Within r2SCAN, orthorhombic samarium(III) metaphosphate [C222_1] is found to have a V/N of 13.2 Å3/atom.
Within r2SCAN+rVV10, monoclinic K3Tl2AgCl6 [C2/m] is found to have a V/N of 29.1 Å3/atom.
Within r2SCAN, Ag4Au7Ge [P-1] is found to have a V/N of 18.1 Å3/atom.
Within r2SCAN+rVV10, triclinic AsS2 [P-1] is found to have a V/N of 24.2 Å3/atom.
Fr2IrCl6 [Fm-3m] was studied in r2SCAN+rVV10, where its V/N equals 30.2 Å3/atom.
cubic Ti4FeNi [F-43m] was studied in r2SCAN, where its V/N equals 15.0 Å3/atom.
Within r2SCAN, Y4ScMg [P4/mmm] is found to have a V/N of 30.4 Å3/atom.
Within r2SCAN+U+rVV10, triclinic Cu2PuCl8 [P-1] is found to have a V/N of 24.7 Å3/atom.
cubic Fr2InGaI6 [Fm-3m] was studied in r2SCAN+rVV10, where its V/N equals 42.8 Å3/atom.
rhombohedral Sr3YPd8 [R3m] was studied in r2SCAN, where its V/N equals 19.8 Å3/atom.
monoclinic CsNpRuS3 [P2_1/m] was studied in r2SCAN+rVV10, where its V/N equals 27.7 Å3/atom.
hexagonal LaCo6Si6 [P6/mmm] was studied in r2SCAN, where its V/N equals 12.6 Å3/atom.